DFT results

According to r²SCAN, Lu3Cr2Si3 (Cmcm) has an enthalpy of formation of -0.6 eV atom⁻¹.
At the r²SCAN+rVV10 level, CuSn3As5 (P21/m) shows an enthalpy of formation of 0.0 eV atom⁻¹.
At the r²SCAN+rVV10 level, trigonal Y2Mn3P4 (P-3m1) shows an enthalpy of formation of -1.1 eV atom⁻¹.
According to r²SCAN+rVV10, triclinic ZnFeSe2 (P-1) has an enthalpy of formation of -0.5 eV atom⁻¹.
At the r²SCAN+U+rVV10 level, triclinic ZnNiSb2O5 (P1) shows an enthalpy of formation of -1.4 eV atom⁻¹.
According to r²SCAN, monoclinic LaInGa2O6 (C2/c) has an enthalpy of formation of -2.5 eV atom⁻¹.
At the r²SCAN level, monoclinic FeOsO4 (P2/c) shows an enthalpy of formation of -1.3 eV atom⁻¹.
According to r²SCAN, triclinic GaMo3O6 (P-1) has an enthalpy of formation of -1.9 eV atom⁻¹.
At the r²SCAN level, Zr4RuSi4 (C2/m) shows an enthalpy of formation of -1.0 eV atom⁻¹.
According to r²SCAN, D019 ZrNi3 (P63/mmc) has an enthalpy of formation of -0.4 eV atom⁻¹.
At the r²SCAN+U level, rhombohedral CrWO3 (R-3) shows an enthalpy of formation of -2.0 eV atom⁻¹.
According to r²SCAN, CaScCF (Pmmn) has an enthalpy of formation of -1.8 eV atom⁻¹.
According to r²SCAN, Ba3Sr4Gd3Y3PtTe12 (R3) has an enthalpy of formation of -1.8 eV atom⁻¹.
According to r²SCAN, LaYMgO4 (P21/c) has an enthalpy of formation of -3.4 eV atom⁻¹.
According to r²SCAN, orthorhombic AgPdNbO4 (Imm2) has an enthalpy of formation of -1.6 eV atom⁻¹.
At the r²SCAN level, CrIrSi2 (P21/c) shows an enthalpy of formation of -0.4 eV atom⁻¹.
According to r²SCAN, Cs4Au3Sn (I-43m) has an enthalpy of formation of -0.3 eV atom⁻¹.
According to r²SCAN+U, CrGe2O6 (Fdd2) has an enthalpy of formation of -1.9 eV atom⁻¹.
At the r²SCAN level, HfTaN3 (Pcca) shows an enthalpy of formation of -1.6 eV atom⁻¹.
At the r²SCAN+rVV10 level, rhombohedral AgBiTeSe (R3m) shows an enthalpy of formation of -0.3 eV atom⁻¹.
At the r²SCAN+rVV10 level, trigonal Zn2O(CN2) (P3m1) shows an enthalpy of formation of -0.6 eV atom⁻¹.
According to r²SCAN+rVV10, rhombohedral MgAlAsTe (R3m) has an enthalpy of formation of -0.7 eV atom⁻¹.
At the r²SCAN level, orthorhombic Ga2Si (Pmna) shows an enthalpy of formation of 0.1 eV atom⁻¹.
According to r²SCAN, orthorhombic YIrO4 (Pca21) has an enthalpy of formation of -2.1 eV atom⁻¹.
At the PBEsol level, tetragonal Fe6BeGa (P4/mmm) shows an enthalpy of formation of 0.0 eV atom⁻¹.
According to r²SCAN, hexagonal TiNiSi (P-62m) has an enthalpy of formation of -0.8 eV atom⁻¹.
According to r²SCAN, orthorhombic Y2CuO4 (Cmce) has an enthalpy of formation of -3.0 eV atom⁻¹.
At the r²SCAN level, ScCr2Co (P4mm) shows an enthalpy of formation of -0.1 eV atom⁻¹.
At the r²SCAN+rVV10 level, tetragonal MgTe (P4/nmm) shows an enthalpy of formation of -0.9 eV atom⁻¹. Experimentally, MgTe (wurtzite, P63mc) has a formation enthalpy of -209.3 kJ/mol (298 K).
At the r²SCAN+rVV10 level, trigonal LaY2P3 (P-3m1) shows an enthalpy of formation of -1.8 eV atom⁻¹.
At the r²SCAN+rVV10 level, monoclinic PtHfTeSe6 (P2/m) shows an enthalpy of formation of -0.6 eV atom⁻¹.
According to r²SCAN+rVV10, triclinic MnSc2HfSe6 (P-1) has an enthalpy of formation of -1.6 eV atom⁻¹.